Computed values

Compound, Symmetry, Theory, Result
TaMo2B2, P4/mbm, r²SCAN, mean atoms-in-molecules (AIM) charge on Ta 0.98 e; mean atoms-in-molecules (AIM) charge on Mo 0.51 e; mean atoms-in-molecules (AIM) charge on B -1.00 e
LiVOsGe, F-43m, r²SCAN, mean atoms-in-molecules (AIM) charge on Li 0.84 e; mean atoms-in-molecules (AIM) charge on V 1.02 e; mean atoms-in-molecules (AIM) charge on Os -1.58 e; mean atoms-in-molecules (AIM) charge on Ge -0.27 e
IrBe5, F-43m, r²SCAN, mean atoms-in-molecules (AIM) charge on Ir -4.93 e; mean atoms-in-molecules (AIM) charge on Be 1.53 e
TlMnSnBr5, C2/c, r²SCAN+U+rVV10, mean atoms-in-molecules (AIM) charge on Tl 0.73 e; mean atoms-in-molecules (AIM) charge on Mn 1.31 e; mean atoms-in-molecules (AIM) charge on Sn 1.22 e; mean atoms-in-molecules (AIM) charge on Br -0.65 e
Nb2WCr, P4/mmm, r²SCAN, mean atoms-in-molecules (AIM) charge on Nb 0.53 e; mean atoms-in-molecules (AIM) charge on W -0.78 e; mean atoms-in-molecules (AIM) charge on Cr -0.27 e
LiCe(BH4)3Cl, I-43m, r²SCAN, mean atoms-in-molecules (AIM) charge on Li 0.90 e; mean atoms-in-molecules (AIM) charge on Ce 2.02 e; mean atoms-in-molecules (AIM) charge on B 1.77 e; mean atoms-in-molecules (AIM) charge on H -0.62 e; mean atoms-in-molecules (AIM) charge on Cl -0.79 e
Ru5AlSi4, P4/mmm, r²SCAN, mean atoms-in-molecules (AIM) charge on Ru -1.08 e; mean atoms-in-molecules (AIM) charge on Al 2.11 e; mean atoms-in-molecules (AIM) charge on Si 0.82 e
KCuZrS3, Cmcm, r²SCAN, mean atoms-in-molecules (AIM) charge on K 0.84 e; mean atoms-in-molecules (AIM) charge on Cu 0.45 e; mean atoms-in-molecules (AIM) charge on Zr 2.17 e; mean atoms-in-molecules (AIM) charge on S -1.15 e
Ca2MnIr4Ge3, P-4m2, r²SCAN, mean atoms-in-molecules (AIM) charge on Ca 1.44 e; mean atoms-in-molecules (AIM) charge on Mn 0.77 e; mean atoms-in-molecules (AIM) charge on Ir -1.14 e; mean atoms-in-molecules (AIM) charge on Ge 0.30 e
MoNi2Ir, Pnma, r²SCAN, mean atoms-in-molecules (AIM) charge on Mo 0.99 e; mean atoms-in-molecules (AIM) charge on Ni -0.09 e; mean atoms-in-molecules (AIM) charge on Ir -0.81 e
KLiScCl5, C2/c, r²SCAN+rVV10, mean atoms-in-molecules (AIM) charge on K 0.88 e; mean atoms-in-molecules (AIM) charge on Li 0.90 e; mean atoms-in-molecules (AIM) charge on Sc 2.03 e; mean atoms-in-molecules (AIM) charge on Cl -0.76 e
Y2CuAg, Fm-3m, r²SCAN, mean atoms-in-molecules (AIM) charge on Y 1.55 e; mean atoms-in-molecules (AIM) charge on Cu -1.45 e; mean atoms-in-molecules (AIM) charge on Ag -1.66 e